With TASK, we obtain for an O vacancy near the interface of HfO2/SiO2 on Si(110) (1.9 Å deep in a-SiO2 from interface 1 with the top (110) surface of Si, 2-fold Si-coordinated site) (remark: one site in one model; shallow levels aren't counted) a stable charge across the gap of Si of 0.00 e.